DFT results

According to HSE06-D3(BJ)//r2SCAN+rVV10 with a CCSD(T) cluster correction, the reaction H(g) + Br* → HBr(g) (abstraction by a radical) at a surface Si atom on bromine-covered silicon (001) 2×1 surface (in-plane supercell area 2.36 nm²) (remark: not checked against measurements) has an adsorption energy prior to reaction, negative for binding of -0.03 eV, a reaction energy from separated reactants to separated products of -0.29 eV, an energy change from separated reactants to products still adsorbed on the surface of -0.57 eV and an energy of desorption of the gaseous product of 0.28 eV.